Computed values

CaVSb2 [R3m] by PBEsol+DMFT => largest long-lived d-shell local moment in the paramagnetic state 2.197 μB, instantaneous d-shell moment (maximum over sites) 2.692 μB
CrWMo2Pt8 [I4/mmm] by PBEsol+DMFT => largest long-lived d-shell local moment in the paramagnetic state 1.071 μB, instantaneous d-shell moment (maximum over sites) 2.284 μB, quasiparticle mass enhancement 1/Z 1.369
Zr2RuIn [P4/mmm], at 8 GPa by PBEsol+DMFT => largest long-lived d-shell local moment in the paramagnetic state 0.067 μB, instantaneous d-shell moment (maximum over sites) 1.486 μB, quasiparticle mass enhancement 1/Z 1.028
Ba2TiS2Te2 [I4/mmm], on the lattice of Ba2ZrS2Te2 by PBEsol+DMFT => largest long-lived d-shell local moment in the paramagnetic state 0.084 μB, instantaneous d-shell moment (maximum over sites) 1.477 μB, quasiparticle mass enhancement 1/Z 1.062
TiMnTe4 [P-3m1], +1.5% shear strain between [11-20] and [0001] by PBEsol+DMFT => largest long-lived d-shell local moment in the paramagnetic state 3.089 μB, instantaneous d-shell moment (maximum over sites) 3.323 μB
B2 CoAl [Pm-3m] by PBEsol+DMFT => largest long-lived d-shell local moment in the paramagnetic state 0.123 μB, instantaneous d-shell moment (maximum over sites) 1.313 μB, quasiparticle mass enhancement 1/Z 1.369
HfVAl [P4/nmm] by PBEsol+DMFT => largest long-lived d-shell local moment in the paramagnetic state 0.380 μB, instantaneous d-shell moment (maximum over sites) 1.948 μB, quasiparticle mass enhancement 1/Z 1.259
FeIr3 [P4/mmm], +2.4% (110) biaxial strain by PBEsol+DMFT => largest long-lived d-shell local moment in the paramagnetic state 1.096 μB, instantaneous d-shell moment (maximum over sites) 2.151 μB, quasiparticle mass enhancement 1/Z 1.567
ordered Ta0.25Nb0.75B [Cm] by PBEsol+DMFT => largest long-lived d-shell local moment in the paramagnetic state 0.075 μB, instantaneous d-shell moment (maximum over sites) 1.681 μB, quasiparticle mass enhancement 1/Z 1.052
VSb2 [I4/mcm], -3% (110) biaxial strain, out-of-plane dimension fixed by PBEsol+DMFT => largest long-lived d-shell local moment in the paramagnetic state 0.354 μB, instantaneous d-shell moment (maximum over sites) 1.885 μB, quasiparticle mass enhancement 1/Z 1.307
NbBSe [R-3m] by PBEsol+DMFT => largest long-lived d-shell local moment in the paramagnetic state 0.038 μB, instantaneous d-shell moment (maximum over sites) 1.681 μB, quasiparticle mass enhancement 1/Z 1.057
W4MoC4 [I4/m] by PBEsol+DMFT => largest long-lived d-shell local moment in the paramagnetic state 0.102 μB, instantaneous d-shell moment (maximum over sites) 1.726 μB, quasiparticle mass enhancement 1/Z 1.022